Simulation summary

PBEsol predicts that ordered ZrHf0.5Ti1.5O [Imm2] has a longitudinal acoustic velocity (polycrystalline average) of 5.992 km s⁻¹, a polycrystalline transverse sound velocity of 3.423 km s⁻¹ and a Debye temperature derived from elastic moduli of 458.7 K.

r2SCAN+SOC gives V2Au [C2/m] (-1.6% uniaxial strain along [001]) a density of states within about 0.2 eV of the Fermi energy of 0.951 states/eV per atom, an elastic strain energy of 1.289 meV atom⁻¹ and an axial stress under uniaxial loading (tensile positive) of -1.715 GPa.

rVV10 predicts that CsScS2 [P63/mmc] (-3% uniaxial strain along [1-100]) has a softest optical mode frequency at q = 0 (negative if unstable) of 48.79 1/cm.

HSE06 predicts that NaLiSrBr4 [Cm] (pressurized to 1 GPa) (remark: without LO-TO splitting) has a highest-frequency Γ mode without LO–TO splitting of 305 1/cm.

r2SCAN predicts that orthorhombic LaGaO3 [Pnma] ((001)-plane biaxial strain: +1.5%, cell clamped out of plane) has a computed minimum vertical band gap of 4.238 eV. As measured, unstrained LaGaO3 (orthorhombic perovskite, Pnma) has a band gap of 4.4 eV.

LDA gives In2TeSe [P4mm] a V/N of 26 Å³ per atom.

HSE06 gives PdSi2 [I4/mcm] (in the CoSi2 lattice) a computed electronic band gap of 0.0 eV.

r2SCAN+SOC predicts that ReB2-type RuB2 [P63/mmc] has a density of states within about 0.2 eV of the Fermi energy of 0.336 states/eV per atom.

PBEsol gives LiCaAs [P4/nmm] a V/N of 27 Å³ per atom.

rev-vdW-DF2 gives BTeF [R3m] (remark: doubtful: two programs disagree under rev-vdW-DF2) an average lattice thermal conductivity at room temperature of 9.538 W m⁻¹ K⁻¹, a lattice thermal conductivity κ_⊥ (normal to c) at room temperature of 13.44 W m⁻¹ K⁻¹, a c-axis component of the lattice thermal conductivity tensor at room temperature of 1.745 W m⁻¹ K⁻¹ and a mean κ_lat of the monoisotopic crystal at room temperature of 9.847 W m⁻¹ K⁻¹.

r2SCAN gives Hg5SSeTe3 [Cm] an average nearest-neighbor distance around Hg (CN = 4) of 2.760 Å.

SOGGA gives kesterite Ag2ZnSnTe4 (biaxially strained by +2.25% in the (001) plane) a softest optical mode frequency at q = 0 (negative if unstable) of 27.37 1/cm.

LDA gives ordered Cd0.5Hg0.25Zn0.25Te [P-4m2] a V/N of 32 Å³ per atom.

LDA predicts that PdNi [R-3m] has a density of states within about 0.4 eV of the Fermi energy of 1.610 states/eV per atom, a spin polarization P close to the Fermi level of -54.28 % and a maximum site-projected spin moment of 0.794 μ_B.

LDA predicts that ordered SnS1.5Se0.5 [P-3m1] (remark: doubtful: it includes the strain energy of another functional's geometry) has a formation energy per atom of -0.5 eV per atom.

HSE06 predicts that GaBiS4 [Cmmm] (remark: without LO-TO splitting) has a highest-frequency Γ mode without LO–TO splitting of 360 1/cm.

OFR2 predicts that Sr2Cu [I4/mcm] (on the lattice of Sr2Au) has a density of states within about 0.2 eV of the Fermi energy of 0.840 states/eV per atom.

vdW-DF-cx predicts that NaCaScF6 [P3] has a formation energy per atom of -4.0 eV per atom.

PBEsol gives TiCrNiAl [F-43m] a C12 of 148.1 GPa, a C44 of 86.60 GPa, a maximum site-projected spin moment of 1.026 μ_B, a Voigt-Reuss-Hill Poisson ratio ν_VRH of 0.351, a longitudinal acoustic velocity (polycrystalline average) of 6.317 km s⁻¹ and a polycrystalline transverse sound velocity of 3.029 km s⁻¹.

SCAN+rVV10 gives SbN [C2/m] a V/N of 30 Å³ per atom.

r2SCAN gives RbScTe2 [P63/mmc] (+1.6% biaxial strain in the (0001) plane, other dimensions held) a computed electronic band gap of 1.3 eV.

PBEsol predicts that ordered BaMg0.5Cd0.5Ga3 [C222] has a longitudinal acoustic velocity (polycrystalline average) of 3.914 km s⁻¹, a polycrystalline transverse sound velocity of 2.298 km s⁻¹ and a Debye temperature derived from elastic moduli of 266.9 K.

r2SCAN gives CsCl3 [R-3m] a mass density of 3.071 g/cm3, a mean NN distance of 2.598 Å, a unit cell dimension a of 6.222 Å, a lattice parameter c of 11.57 Å and an average distance from the Cl site to its first coordination shell of 2.303 Å.

r2SCAN gives SrHg3Ga [I4mm] (+0.75% uniaxial strain along [100]) a V/N of 26 Å³ per atom.